Computed values

[PBEsol] SrLiSn [P63/mmc, no. 194]: lattice constant a = 5.063 Å, lattice constant c = 14.81 Å
[PBE] Ga4PN3 [P-43m, no. 215]: density = 5.282 g/cm³, mean distance to the nearest neighbour = 2.057 Å, lattice constant a = 4.800 Å, mean distance from P to its 4 nearest neighbours = 2.237 Å, mean distance from N to its 4 nearest neighbours = 2.031 Å
[PET-OMat-S (machine-learned potential)] ScAlN2 [R-3m, no. 166], (10-10) facet, 5.3 Å film: surface energy = 2.28 J/m²
[PBE0@PBE] GaB2As3 [Imm2, no. 44], (100) facet, 3.6 Å film: calculated smallest direct gap = 3.102 eV
[PBEsol] rock salt ZrN, (001) facet, 6.8 Å film: surface energy = 1.60 J/m²
[PW91] rock-salt YN [Fm-3m], (001) surface, 12.3 Å film: calculated band gap = 0.25 eV; vs experimental value: bulk YN (Fm-3m): band gap = 1.5 eV
[vdW-DF-cx] LiH [Fm-3m], Mg substituting for Li, 1 in 27: calculated widest gap near the Fermi level = 3.140 eV, calculated gap between filled and empty levels = 0.000 eV
[BLYP+D3] Cd12S10TeSe [P1, no. 1]: calculated band gap = 0.87 eV
[PET-OMat-S+D3(BJ) (machine-learned potential)] HgSbS2Cl [Pnma, no. 62]: highest zone-centre vibration of the computed cell = 336.4 cm⁻¹
[PBEsol] AuCu3-type YIn3: density of states within about 0.4 eV of the Fermi level = 0.432 states/eV per atom
[HSE06@PBE] Al3Nb3N8 [P-6, no. 174]: calculated band gap = 1.98 eV
[PBEsol] Mg4Zn2S3Te3 [Cm, no. 8]: bulk modulus = 48 GPa
[PBEsol] ThGeTe [I4/mmm, no. 139]: elastic constant C44 = 53.78 GPa, Poisson's ratio (Hill average) = 0.264
[HSE06@PBE] GeSi2 [Imm2, no. 44], (010) facet, 11.8 Å film, hydrogen-capped: electron affinity = 3.34 eV
[PBE+D3(BJ)] HfSnTe3S [Pm, no. 6]: mean spacing of the layers = 6.427 Å
[PBEsol] Si3C2Ge [P3m1], (11-20) surface, 8.1 Å film: density of states within about 0.2 eV of the Fermi level = 0.184 states/eV per atom
[PET-OMAD-S+D3(BJ) (machine-learned potential)] HfTe5 [Cmcm], sheet, 1 layer: cleavage energy = 0.61 J/m²
[PBE] NaAg3Cl2Br2 [P4mm, no. 99]: lattice constant a = 4.059 Å, lattice constant c = 11.57 Å
[SevenNet-0+D3(BJ) (machine-learned potential)] GaAl5As6 [P3m1, no. 156], point defect Zn_Al (site 4 of 5), 1 in 15: substitution energy = 0.50 eV
[PET-OMat-S (machine-learned potential)] t-Se, point defect P_Se, 1 in 27: substitution energy = 0.52 eV
[PBE] CuSe [P63/mmc, no. 194], (10-10) facet, 6.7 Å film: density of states within about 0.2 eV of the Fermi level = 0.643 states/eV per atom
[PBEsol] Sr2PdO3 [Immm, no. 71], (001) facet, 12.7 Å film: ionization energy = 2.82 eV
[SevenNet-0 (machine-learned potential)] NiSi2 [Fm-3m, no. 225], (111) facet, 18.9 Å film: surface energy = 0.77 J/m²
[PBE+D3(BJ)] PbF4 [I4/mmm, no. 139], 2D sheet, 3 layers: cleavage energy = 0.28 J/m²
[PBEsol] Ag3In4Sb [Pm, no. 6]: volume = 23.0 Å³ per atom
[PET-OMAD-S (machine-learned potential)] Sn2Ge5Si [Pm, no. 6]: volume = 25.1 Å³ per atom
[HSE06@PBE] Mg3ZnSn2O8 [R-3m, no. 166]: calculated band gap = 2.99 eV
[SevenNet-0 (machine-learned potential)] Na5CuSb2 [R-3m, no. 166]: formation energy = -0.35 eV per atom
[r2SCAN] ferroelectric LiTaO3 [R3c], Ti substituting for Ta, 1 in 8 (remark: doubtful: it includes the strain energy of another functional's geometry): substitution energy = 2.69 eV
[r2SCAN] TiO2 [Pnma, no. 62] (remark: doubtful: it includes the strain energy of another functional's geometry): formation energy = -3.29 eV per atom; vs experimental value: TiO2 (rutile, P42/mnm): formation enthalpy = -944 kJ/mol (298 K)
[PBE] WMoIn2As2 [C2/m, no. 12], (100) facet, 4.7 Å film: work function = 4.04 eV
[PBE+D4] Si2N2O [Cmc21, no. 36], (010) facet, 11.0 Å film: ionization energy = 6.60 eV